Computed values

PET-OMat-S (machine-learned potential) gives triclinic Os₂As₂TeSe (space group P1̄) a ΔHf of -0.2 eV/atom.